DFT results

PBEsol ΔSCF on HSE06 geometries gives a Si atom (bonded to 1 H at 1.46 Å and 3 O at 1.60 to 1.64 Å; bonded to the added H; 1.8 Å into the amorphous SiO2 from the interface) at interstitial H (charge -1; 3.1 Å into the amorphous SiO2 from the interface) in a stack of (001)-oriented monoclinic HfO<sub>2</sub> on amorphous SiO<sub>2</sub> (remark: atoms' shifts narrowly missed their lab check; one small model of the interface; the frozen core made Si's shifts 12% too large in test molecules) a Si 2p CLS vs. mean BE inside defect-free a-SiO<sub>2</sub> of -1.22 eV, an initial-state Si 2p CLS vs. the mean line of the defect-free a-SiO<sub>2</sub> interior of -0.84 eV and a Si 2p CLS, screening part (ref. mean line inside defect-free a-SiO<sub>2</sub>) of -0.38 eV.